DFT results

Within rev-vdW-DF2, the band of the antisymmetric deformation of CH3 bonded to O (4 modes per cell) at the reacting site after the step O-Hf(OMe)3* + H2O → O-Hf(OH)(OMe)2* + MeOH (earlier: Hf(OMe)4 monomer binds at O-H and loses OMe as MeOH) on α-cristobalite SiO2(101) with 4.9 single silanols per nm² (1.6 nm² cell) (remark: not checked against measurements; the product may have lower forms) is found to have a surface-normal component of the infrared intensity per cell of 6.6 km/mol.